Calculated properties

## the gas-phase protolysis Al(NH2)Cl2 + NH3 → Al(NH2)2Cl + HCl
collision-limit rate theory on ωB97M-V//ωB97X-D3(BJ) results
remark: this method missed its lab check on rates; no saddle was found, and the real rate may be far lower; the pair may be trapped as a complex
log₁₀ of an upper limit to the reaction efficiency per collision at 100 °C in the high-pressure limit: -9.2
log₁₀ of an upper limit to the reaction efficiency per collision at 200 °C in the high-pressure limit: -7.3
log₁₀ of an upper limit to the reaction efficiency per collision at 300 °C in the high-pressure limit: -6.0
log₁₀ of an upper limit to the reaction efficiency per collision at 400 °C in the high-pressure limit: -5.1

## free-standing La2O3 (01-11) thin film of 6 cation layers (hexagonal, P-3m1), 1 O removed per face with 2 Cl added for each, per 55 Å² cell, 2×1 periodicity, orientation indexed to a = 3.9 Å, b = 3.9 Å, c = 6.1 Å
r²SCAN+rVV10 results
remark: not checked against measurements
surface energy per unit area (mean of both faces, relative to the crystal and free HCl and H2O at 0 K): -0.04 J m⁻²
energy relative to the bulk hexagonal (P-3m1) phase and free HCl and H2O at 0 K: -11.5 meV per cation
ΔE_rxn per O exchanged for 2 Cl (clean-slab reference, HCl consumed, H2O formed, negative if favored): -3.322 eV
unsigned vacuum potential jump ΔV_vac between opposite faces: 0.00 eV
ionisation energy minus that of the adsorbate-free film (taken from the bulk valence band edge, mean of both sides): 2.14 eV

## face-centered cubic Pt, Ge(Pt)–Vac(Pt) complex, in the energetically most favorable arrangement on its migration route
RPBE results
remark: the same calculation in PBEsol missed its lab check
V_rel: -7.2 Å3

## w-ZnO:Ca with Ca at 25% of cation sites, (0001)-oriented film at -3% epitaxial strain, biaxial, one Zn36Ca12O48 special quasirandom structure, uniform switching through the hexagonal layered (h-BN-type) phase
LDA results
remark: the same calculation in r2SCAN+rVV10 missed its lab check; real films switch at far lower fields
forward intrinsic coercive field (maximum-slope estimate from the switching path): 34.4 MV/cm
intrinsic coercive field from max. dE/dP along the path, backward switching: 36.6 MV/cm

## the gas-phase ligand exchange RuH2F3 + SiH4 → RuH3F2 + SiH3F
PBE0-D3(BJ)//ωB97X-D3(BJ) results
remark: not checked against measurements; a species has a lower, rearranged form; a species is a high-lying doublet, not what would really form
heat of reaction ΔH at 298 K: -247.0 kJ mol⁻¹

## gaseous Ge(NCO)4, name: tetrakis(isocyanato)germane
binary-encounter-Bethe (BEB) theory on G0W0 levels//ωB97X-D3(BJ) results
remark: this method missed its lab check
maximum total ionisation cross section by electron impact: 19.9 Å²

## an extra Bi atom in amorphous Ru50Ta50, relaxed from the largest voids, mean over sites
RPBE on r²SCAN geometries results
remark: the same calculation in r2SCAN missed its lab check; a learned potential made the glass; some hops don't start from their lowest state; single hops understate the barrier to diffusion
minimum migration energy for one hop: 0.96 eV

## monoclinic HfO2 [P21/c], In on Hf's site next to S on O's site, charge 0, spin 1/2, on the O site with 3 Hf at a mean 2.08 Å, about C1 symmetry, nucleus: S with 1 In at 2.36 Å, 2 O at 2.36 to 2.62 Å and 3 Hf at 2.46 to 2.84 Å, part of the defect and with the most spin
HSE06 results
remark: this charge is never the stable one; the isotropic part lacks core polarization
smallest-magnitude principal component of A(³³S): -12.4 MHz
³³S HFC tensor principal component (intermediate in magnitude): -13.2 MHz
largest-magnitude principal value of the ³³S hyperfine tensor: 138 MHz

## aqueous conversion of [Bi(NO3)2(H2O)4]⁺ (distorted dodecahedral, singlet, ligand bound by 4 O) to [Bi(NO3)2(H2O)5]⁺ (dodecahedral, singlet, ligand bound by 3 O), balanced by liquid water; ligand, in any protonation state: nitrate
LC-ωPBE-D3(BJ)/SMD//B3LYP-D4 with no outer waters results
remark: not checked against measurements
standard Gibbs energy change at 25 °C: 9.7 kJ mol⁻¹

## Si-I, Bi(Si)–Sb(Si) complex, spin state with total moment 0 μB for defect charge +2 and 1 μB for defect charge +1
HISS results
remark: the pair isn't bound at some charges; such barriers missed their lab check, and real ones can be far lower
Marcus electron-capture barrier, q = +2: 0.75 eV

## C [Fd-3m], Cr(C) defect, spin state with total moment 2 μB for defect charge 0 and 1 μB for defect charge -1
HSE06 results
(0/1-) charge transition level above the VBM: 4.10 eV
(0/1-) charge transition level below the CBM: 1.20 eV

## aqueous cleavage of the Si-O bond of Si(CH=CH2)(CH3)2-OSiH3 (a cluster model of a silylated oxide or low-k film) by HF, with 3 extra explicit water molecules and 1 M etchant, via an associative route
ωB97M-V/C-PCM//B3LYP-D4 results
remark: this method missed its lab check
ΔGRC relative to isolated reactants (T = 25 °C): 32.3 kJ mol⁻¹
Gibbs free energy of the first transition state (Si-F bond formation and 2 H transfers) relative to the separated reactants at 25 °C: 113.5 kJ mol⁻¹
ΔG of the adduct intermediate with respect to the separate reactants at 25 °C: 108.9 kJ mol⁻¹
Gibbs free energy of the product complex relative to the separated reactants at 25 °C: 23.2 kJ mol⁻¹

## SiMe3(NHSiMe3) adsorbed on α-cristobalite SiO2(101) with 4.9 F per nm², not dissociated, surface concentration 0.61E14 cm-2
ωB97M-V//r²SCAN+rVV10 results
remark: not checked against measurements
E_ads (negative for stable adsorption): -0.63 eV

## amorphous indium gallium zinc oxide with an atomic ratio of In:Ga:Zn = 2:1:1, Ga atom (with a share of the trapped electrons; neighbours O at 1.91, 1.96 and 2.05 Å; nearest metal Zn at 2.49 Å; 1.65 Å from the defect) at an O vacancy holding one H (charge -1; as H on metal; the missing O was bonded to 1 Ga and 2 Zn; nearest metals Zn at 1.6 Å, Ga at 1.6 Å, Zn at 2.6 Å, Zn at 2.7 Å and Zn at 3.4 Å)
r2SCAN results
remark: such values missed their lab check; a learned potential made the glass; it may ionize in a larger cell; metals trap two of the electrons, and in HSE06 such forms are almost never as stable as charge +1
NQCC C_Q for Ga-71: -26.9 MHz
EFG asymmetry parameter η: 0.86

## amorphous Ga2O3, O atom (bonded to 3 Ga; 2.55 Å from the defect) at an O vacancy holding one H (charge -1; as H on metal; the missing O was bonded to 3 Ga; nearest metals Ga at 2.0 Å, Ga at 2.0 Å, Ga at 2.6 Å, Ga at 2.7 Å and Ga at 3.0 Å)
r2SCAN results
remark: such values missed their lab check; a learned potential made the glass; metals trap two of the electrons
NQCC C_Q for ¹⁷O: 3.74 MHz
EFG asymmetry parameter η: 0.10

## vacant O site near the boundary between non-crystalline ZrO2 and non-crystalline SiO2, a-ZrO2 side, 5.7 Å from interface 2, site with 3 Zr nearest neighbors
HSE06 results
remark: one site in one model
total spin moment in charge state 0: 0.00 μB
d(Zr–Zr), shortest across the vacancy in the 0 charge state: 3.18 Å

## freestanding (-111)-oriented monoclinic Hf0.5Zr0.5O2 (P21/c) thin film with a thickness of 6 cation layers, Hf–Zr plane-alternated film, bare, 1 Be_Hf and 1 V_O per cell of area 44 Å², dopants in the middle layers
LDA on r²SCAN+rVV10 geometries results
remark: not checked against measurements
solution energy per Be, taking up wurtzite BeO and giving off monoclinic HfO2: 3.215 eV per Be
doping-induced change in vacuum-level offset (absolute value): 0.32 eV

## bare (-111) surface of the monoclinic polymorph of ZrO2, ordered monolayer of the thiol C11H22S (R-SH → RS* + H*, R = undec-10-enyl, H* on a surface anion), areal density 2.25 nm⁻², 1-molecule supercell
r²SCAN+rVV10 on rev-vdW-DF2 geometries results
remark: not checked against measurements
SAM formation energy per molecule vs the unfunctionalized surface and gas-phase precursor (negative if exothermic): -2.52 eV

## a-InGaO (In:Ga = 1:5), Ga atom (with a share of the trapped electrons; neighbours O at 1.92, 1.92 and 1.92 Å; H at 1.83 Å; nearest metal Ga at 2.45 Å; 1.28 Å from the defect) at an O vacancy holding one H (charge -1; as H on metal; the missing O was bonded to 1 In and 2 Ga; nearest metals Ga at 1.3 Å, Ga at 1.8 Å, In at 2.4 Å, Ga at 3.1 Å and Ga at 3.6 Å)
r2SCAN results
remark: not checked against measurements; a learned potential made the glass; the structure isn't a minimum in HSE06; it may ionize in a larger cell; metals trap two of the electrons, and in HSE06 such forms are almost never as stable as charge +1; without the cell's charged background, about 0.2 eV higher per unit of positive charge; with the core hole its sign may differ
initial-state Ga 1s core-level binding energy shift relative to the Ga average in the defect-free film: -0.76 eV
ΔEB(Ga 1s, initial state) with respect to the same site in the defect-free cell: -0.27 eV

## wurtzite BeO [P6_3mc], B(Be) defect, charge -1, atom: O with 1 B at 1.53 Å and 3 Be at 1.62 to 1.81 Å, 1.5 Å from the defect
r2SCAN results
ground-state Bader charge of O: -1.68 e
change in O Bader charge relative to the perfect crystal: 0.04 e

## a-InGaO (In:Ga = 2:1), O atom (bonded to 4 In at 2.09 to 2.30 Å), pristine, quenched model 6
r²SCAN with semicore states results
remark: such values missed their lab check; a learned potential made the glass
NQCC C_Q for ¹⁷O: 3.03 MHz

## substitutional F at the Σ5(310)[001] symmetric tilt grain boundary in fcc Cu, GB coverage of one F atom per 0.20 nm², uniaxial strain along the GB normal at 0 K with no lateral strain, 40-site bicrystal supercell, shortest dimension 3.6 Å, 12 Å between GBs, zero strain at the solute-free bicrystal length, positive in tension
PBEsol results
remark: not fully relaxed
normal stress at 12.75% strain: 9.2 GPa
normal stress at 13.5% strain: 9.0 GPa
normal stress at 15% strain: 9.0 GPa
normal stress at 18% strain: 9.2 GPa
normal stress at 21% strain: 9.5 GPa

## zinc-blende ZnS [F-43m], Cl migration by the interstitial mechanism, path: the lowest for long-range travel, charge -1
HSE06 results
remark: not checked against measurements
migration energy barrier: 0.43 eV
activation volume for migration (positive when the barrier increases with pressure): -5.1 Å3
strain derivative of the migration barrier for biaxial strain in the (001) plane (tensile positive), minimum over orientations: 18 meV/%
strain derivative of the migration barrier for biaxial strain in the (001) plane (tensile positive), maximum over orientations: 24 meV/%
minimum strain derivative of the migration barrier over orientations, uniaxial stress along [110] (tensile strain positive): -66 meV/%
max. dE_m/dε over orientations (uniaxial stress ∥ [110], tensile ε > 0): 90 meV/%

## ordered In0.25Al0.75P [P-43m], Co(In) defect, chemically ordered alloy
r2SCAN results
cobalt Bader net charge at a total defect charge of +1: 0.46 e
cobalt Bader net charge at a total defect charge of -1: 0.63 e